{"formula": "Sc2CrRu3", "sg": "P63/mmc", "xc": "r2SCAN+SOC", "magnetic anisotropy constant K [MJ/m³]": 0.67, "anisotropy energy E_ani [meV per magnetic atom]": 0.40}
{"formula": "NbVSe4", "sg": "P-6m2", "xc": "r2SCAN+SOC", "magnetic anisotropy constant K [MJ/m³]": -2.35, "anisotropy energy E_ani [meV per magnetic atom]": -0.95}
{"formula": "ScVPd14", "sg": "P4/mmm", "xc": "r2SCAN+SOC", "magnetic anisotropy constant K [MJ/m³]": -0.025, "anisotropy energy E_ani [meV per magnetic atom]": -0.038}
{"formula": "Nb2Co2Pd", "sg": "P4/mbm", "xc": "r2SCAN+SOC", "magnetic anisotropy constant K [MJ/m³]": 0.0078, "anisotropy energy E_ani [meV per magnetic atom]": 0.0017}
{"formula": "TiAu2", "sg": "I4/mmm", "xc": "r2SCAN+SOC", "magnetic anisotropy constant K [MJ/m³]": 0.93, "anisotropy energy E_ani [meV per magnetic atom]": 0.29}
{"formula": "Fe2RhPd5", "sg": "Pbam", "xc": "r2SCAN+SOC", "magnetic anisotropy constant K [MJ/m³]": 0.11, "anisotropy energy E_ani [meV per magnetic atom]": 0.040, "μ₀H_K [T]": 0.28, "hardness parameter κ": 0.38, "theoretical limit of the magnetic energy product (BH)_max [kJ/m³]": 159}
{"formula": "Co2MoAl", "sg": "P4/mmm", "xc": "r2SCAN+SOC", "magnetic anisotropy constant K [MJ/m³]": 0.41, "anisotropy energy E_ani [meV per magnetic atom]": 0.063}
{"formula": "MnCrS4", "sg": "P2/m", "xc": "r2SCAN+SOC", "magnetic anisotropy constant K [MJ/m³]": 0.031, "anisotropy energy E_ani [meV per magnetic atom]": 0.010}
{"formula": "W2CrAl", "sg": "Immm", "xc": "r2SCAN+SOC", "magnetic anisotropy constant K [MJ/m³]": 0.63, "anisotropy energy E_ani [meV per magnetic atom]": 0.23}
{"formula": "Li4TaVO6", "sg": "C2", "xc": "r2SCAN+SOC", "magnetic anisotropy constant K [MJ/m³]": 0.017, "anisotropy energy E_ani [meV per magnetic atom]": 0.011}
{"formula": "KBeCrS3", "sg": "Cmcm", "xc": "r2SCAN+SOC", "magnetic anisotropy constant K [MJ/m³]": 0.038, "anisotropy energy E_ani [meV per magnetic atom]": 0.028}
{"formula": "Ti2Co3Ge", "sg": "P63/mmc", "xc": "r2SCAN+SOC", "magnetic anisotropy constant K [MJ/m³]": 0.10, "anisotropy energy E_ani [meV per magnetic atom]": 0.0098}
{"formula": "MnCo4Ni8", "sg": "C2/m", "xc": "r2SCAN+SOC", "magnetic anisotropy constant K [MJ/m³]": 0.46, "anisotropy energy E_ani [meV per magnetic atom]": 0.031, "μ₀H_K [T]": 0.84, "hardness parameter κ": 0.56, "theoretical limit of the magnetic energy product (BH)_max [kJ/m³]": 369}
{"formula": "Ag3MnO4", "sg": "C2/c", "xc": "r2SCAN+SOC", "magnetic anisotropy constant K [MJ/m³]": 0.12, "anisotropy energy E_ani [meV per magnetic atom]": 0.087, "μ₀H_K [T]": 1.5, "hardness parameter κ": 1.91, "theoretical limit of the magnetic energy product (BH)_max [kJ/m³]": 8}
{"formula": "ordered Sr0.5Ca0.5Ni5", "sg": "Pmmm", "xc": "r2SCAN+SOC", "magnetic anisotropy constant K [MJ/m³]": 0.91, "anisotropy energy E_ani [meV per magnetic atom]": 0.094, "μ₀H_K [T]": 6.5, "hardness parameter κ": 3.03, "theoretical limit of the magnetic energy product (BH)_max [kJ/m³]": 25}
{"formula": "Sc2FeCuC", "sg": "P4/mmm", "xc": "r2SCAN+SOC", "magnetic anisotropy constant K [MJ/m³]": -0.11, "anisotropy energy E_ani [meV per magnetic atom]": -0.053}
{"formula": "MgCr2HfS6", "sg": "R3", "xc": "r2SCAN+SOC", "magnetic anisotropy constant K [MJ/m³]": -0.049, "anisotropy energy E_ani [meV per magnetic atom]": -0.029}
{"formula": "Zr3NbCo8", "sg": "R3m", "xc": "r2SCAN+SOC", "magnetic anisotropy constant K [MJ/m³]": 0.62, "anisotropy energy E_ani [meV per magnetic atom]": 0.080, "μ₀H_K [T]": 2.3, "hardness parameter κ": 1.31, "theoretical limit of the magnetic energy product (BH)_max [kJ/m³]": 91}
{"formula": "Cr5As", "sg": "C2/m", "xc": "r2SCAN+SOC", "magnetic anisotropy constant K [MJ/m³]": 0.062, "anisotropy energy E_ani [meV per magnetic atom]": 0.0065}
{"formula": "CoRh2Ir", "sg": "I-4m2", "xc": "r2SCAN+SOC", "magnetic anisotropy constant K [MJ/m³]": 0.39, "anisotropy energy E_ani [meV per magnetic atom]": 0.13}
{"formula": "TiV4Fe5", "sg": "P4/mmm", "xc": "r2SCAN+SOC", "magnetic anisotropy constant K [MJ/m³]": -0.032, "anisotropy energy E_ani [meV per magnetic atom]": -0.0029}
{"formula": "Sr2MnF6", "sg": "P42/mnm", "xc": "r2SCAN+SOC", "magnetic anisotropy constant K [MJ/m³]": -0.0017, "anisotropy energy E_ani [meV per magnetic atom]": -0.0017}
{"formula": "VTe2", "sg": "C2/m", "xc": "r2SCAN+SOC", "magnetic anisotropy constant K [MJ/m³]": 0.80, "anisotropy energy E_ani [meV per magnetic atom]": 0.39}
{"formula": "Nb2Co2Ni", "sg": "Immm", "xc": "r2SCAN+SOC", "magnetic anisotropy constant K [MJ/m³]": 0.14, "anisotropy energy E_ani [meV per magnetic atom]": 0.030}
{"formula": "ScFe2GeC", "sg": "Cmcm", "xc": "r2SCAN+SOC", "magnetic anisotropy constant K [MJ/m³]": 0.71, "anisotropy energy E_ani [meV per magnetic atom]": 0.14}
{"formula": "Y3Co2", "sg": "Cmmm", "xc": "r2SCAN+SOC", "magnetic anisotropy constant K [MJ/m³]": 0.021, "anisotropy energy E_ani [meV per magnetic atom]": 0.0076}
{"formula": "Ti3VFe8", "sg": "R3m", "xc": "r2SCAN+SOC", "magnetic anisotropy constant K [MJ/m³]": 0.20, "anisotropy energy E_ani [meV per magnetic atom]": 0.022, "μ₀H_K [T]": 0.53, "hardness parameter κ": 0.53, "theoretical limit of the magnetic energy product (BH)_max [kJ/m³]": 173}
{"formula": "Nb2MnCo9", "sg": "P4/mmm", "xc": "r2SCAN+SOC", "magnetic anisotropy constant K [MJ/m³]": -0.60, "anisotropy energy E_ani [meV per magnetic atom]": -0.053}
{"formula": "YCo3Ga2", "sg": "Cmmm", "xc": "r2SCAN+SOC", "magnetic anisotropy constant K [MJ/m³]": 0.33, "anisotropy energy E_ani [meV per magnetic atom]": 0.063}
{"formula": "Mn(BH4)2", "sg": "I41/acd", "xc": "r2SCAN+SOC", "magnetic anisotropy constant K [MJ/m³]": -0.012, "anisotropy energy E_ani [meV per magnetic atom]": -0.0066}
{"formula": "Fe3SnGe2", "sg": "P6/mmm", "xc": "r2SCAN+SOC", "magnetic anisotropy constant K [MJ/m³]": -1.09, "anisotropy energy E_ani [meV per magnetic atom]": -0.21}
{"formula": "V4WMn", "sg": "P2/m", "xc": "r2SCAN+SOC", "magnetic anisotropy constant K [MJ/m³]": 0.11, "anisotropy energy E_ani [meV per magnetic atom]": 0.012}